{"formula": "amorphous In-Zn-O with In:Zn = 1:2", "case": "O atom (bonded to 2 In and 2 Zn; 3.46 Å from the defect) at interstitial H (charge +1; as a hydroxyl; nearest metals Zn at 2.5 Å, Zn at 2.5 Å, Zn at 2.7 Å, Zn at 2.7 Å and In at 2.8 Å)", "xc": "r²SCAN", "remark": "such values missed their lab check; a learned potential made the glass", "NQCC C_Q for ¹⁷O [MHz]": 1.73, "asymmetry parameter of the nuclear quadrupole interaction": 0.36}
{"formula": "single PtS2 sheet placed on a single polar sheet of CuGaP2Se6", "case": "(√3×√3)R30° on (1×1), polar layer strained to fit, with PtS2 on its Cu-free face and its dipole pointing away from that face", "xc": "r2SCAN+rVV10", "remark": "not checked against measurements; the polarity is only the starting one, as the polar layer doesn't keep both", "valence band offset (PtS2 VBM minus polar-layer VBM) [eV]": -1.140, "valence band edge E_v of PtS2 referenced to the vacuum level beneath the polar layer [eV]": -6.147, "conduction band offset of PtS2 relative to the polar layer [eV]": -0.107, "PtS2 conduction band edge position versus the vacuum level outside the polar layer's bottom surface [eV]": -4.229}
{"formula": "an O vacancy near the interface of amorphous HfO2 on monolayer WS2", "case": "3.2 Å into the amorphous HfO2 from interface 1, total charge 0, reaction: among the atoms of the O vacancy + H2, a step that breaks Hf-H and forms Hf-H", "xc": "r2SCAN+rVV10", "remark": "one path at one site in one model; the start was held apart, and is no minimum; not checked against measurements", "reaction energy (negative = exothermic) [eV]": -1.38}
{"formula": "gaseous NbMe2", "case": "name: dimethylniobium", "xc": "binary-encounter-Bethe (BEB) theory on G0W0 levels//ωB97X-D3(BJ)", "remark": "not checked against measurements", "electron-impact ionisation rate coefficient for Maxwellian electrons at kT = 2 eV [m³/s]": 1.4e-15, "electron-impact ionisation rate coefficient for Maxwellian electrons at kT = 3 eV [m³/s]": 7.3e-15, "electron-impact ionisation rate coefficient for Maxwellian electrons at kT = 5 eV [m³/s]": 3.3e-14, "electron-impact ionisation rate coefficient for Maxwellian electrons at kT = 10 eV [m³/s]": 1.3e-13}
{"formula": "interstitial O near the SiO2/Si(110) interface", "case": "9.3 Å into the Si from interface 1, bonded to 2 Si at charge 0, Fermi level at the VBM of Si, against O2 molecules", "xc": "HISS", "remark": "one site in one model; not checked against measurements", "formation energy of the defect with charge q = 0 [eV]": -2.83}
{"formula": "substitutional C on the Si site with added F near the SiO2/4H-SiC{0001} interface", "case": "d = 0.8 Å into 4H-SiC, interface 1: SiO2/Si-face 4H-SiC(0001)", "xc": "HSE", "remark": "one site in one model", "net spin magnetic moment in charge state -1 [μB]": 0.00}
{"formula": "gas-phase ion-pair formation e⁻ + BH(tBu)2 → BH(tBu)⁺ (rearranged) + tBu⁻ + e⁻", "xc": "r2SCAN-D4//ωB97X-D3(BJ)", "remark": "not checked against measurements", "thermodynamic threshold energy at 0 K [eV]": 9.51}
{"formula": "formation of separated Cr(CO)4(OH2)⁻ and CO from the weakly bound fragment complex Cr(CO)5(OH2)⁻ in the gas phase", "xc": "ωB97M-V//ωB97X-D3(BJ)", "remark": "not checked against measurements", "dissociation energy at 0 K [eV]": 1.74}